DFT results

compound & space group & case & method & atomic volume [Å³ per atom] \\
\hline
InGaAl2N4 & R-3m & at 10 GPa & PET-OMAD-S (machine-learned potential) & 9.3 \\